First-principles data

[MACE-MPA-0 (machine-learned potential)] Ti3NbFe (space group C2/m), at p = 2 GPa: volume = 15 Å³ per atom